Computed values

[r2SCAN meta-GGA] hexagonal WHfC₂ (#194): energy of formation = -0.61 eV per atom
[r2SCAN meta-GGA] SrCeEuYBi2Au2O12 (P1) (remark: the magnetic order is undecided): largest atomic moment = 6.00 μB, magnetisation = 0.24 T, lead of parallel spins over the best other order = 0.0 meV per magnetic atom
[r2SCAN meta-GGA] Zr4CoPd4Pb4 (P-42m): density = 10.30 g/cm³, energy above competing phases = 109 meV/atom, cohesive energy = 4.72 eV/atom, states at Fermi level = 0.34 per eV per atom
[r2SCAN+rVV10] tetragonal Hg₂Ag₂GeO₅ (#141): volume = 14.2 Å³ per atom
[r2SCAN+rVV10] orthorhombic NbSbSe₄ (#36): density = 6.10 g/cm³, energy above competing phases = 37 meV/atom, cohesive energy = 4.00 eV/atom, states at Fermi level = 0.03 per eV per atom
[r2SCAN meta-GGA] monoclinic VAl₂MnTeSe₄ (#6): shear modulus = 16 GPa, Young's modulus = 40 GPa
[r2SCAN meta-GGA] trigonal Al₃CuCo₂ (#164): density = 6.04 g/cm³, energy above competing phases = 37 meV/atom, cohesive energy = 4.43 eV/atom, states at Fermi level = 0.21 per eV per atom
[r2SCAN meta-GGA] rhombohedral RhCo₃Si₂ (#166) (remark: the magnetic order is undecided): largest atomic moment = 1.91 μB, magnetisation = 0.55 T, size of the spin polarisation at Fermi level = 27 %, lead of parallel spins over the best other order = 2 meV per magnetic atom
[r2SCAN meta-GGA] cubic IrCo₃Zn₂S₈ (#212): shear modulus = 61 GPa, Young's modulus = 156 GPa
[the learned potential PET-OMATPES, at its own relaxed structure and not DFT's] orthorhombic FeHfAs₂ (#62): volume in a learned potential, at its own relaxed structure = 18.30 Å³ per atom, formation energy in a learned potential, at its own relaxed structures = -0.506 eV per atom, energy above rivals in a learned potential, at its own relaxed structures = 129 meV per atom
[r2SCAN+U] orthorhombic GaSc₂FeO₆ (#33): volume = 11.4 Å³ per atom
[r2SCAN+rVV10] trigonal Bi₃InZn₃ (#143): density = 8.38 g/cm³, energy above competing phases = 21 meV/atom, cohesive energy = 2.18 eV/atom, states at Fermi level = 0.19 per eV per atom
[PBEsol+DMFT at 600 K with a fixed double counting] YFeSi (Pnma), double counting: fixed, bands: pbesol, kelvin: 600: magnetic ions' share of the states at the poorer edge of the gap by DMFT, taken as 0 if there is no gap or a wide band sets it = 0.00 %
[r2SCAN+rVV10] monoclinic HfCO₄ (#4): computed least direct gap = 4.71 eV
[a fit to the RPA's screening (on r2SCAN's bands)] rhombohedral CsMgB₃F₁₂ (#148): inverse range of the screening = 1.43 Å⁻¹
[r2SCAN+U] NiHf2O6 (P-1): energy of formation = -2.73 eV per atom
[r2SCAN+rVV10] monoclinic BaTlF₅ (#15): volume = 14.5 Å³ per atom
[r2SCAN+U] orthorhombic FeNi₂SbO₆ (#33): volume = 11.0 Å³ per atom
[r2SCAN meta-GGA] orthorhombic Fe₂P₃O₁₀Cl (#31): energy of formation = -2.05 eV per atom
[r2SCAN+rVV10] tetragonal gallium monoxide (#84): energy of formation = -1.74 eV per atom
[r2SCAN+U] tetragonal Ta₁₀NiCu₈F₆₀ (#87) (remark: the magnetic order is undecided): largest atomic moment = 1.76 μB, magnetisation = 0.01 T, lead of parallel spins over the best other order = 0.0 meV per magnetic atom
[r2SCAN+rVV10] monoclinic InBiS₂ (#11): volume = 25.8 Å³ per atom
[r2SCAN meta-GGA] orthorhombic Co₂WNb (#57) (remark: the magnetic order is undecided): largest atomic moment = 2.02 μB, magnetisation = 0.76 T, size of the spin polarisation at Fermi level = 18 %, lead of parallel spins over the best other order = 0.0 meV per magnetic atom
[r2SCAN meta-GGA] orthorhombic BeP₂S₆ (#43): energy of formation = -0.43 eV per atom